Computed values

Crystal  Symmetry  Case  Method  Substitution energy [eV]
BaAl  R-3m  Tl substituting for Al, 1 in 14  r2SCAN+SOC  -0.29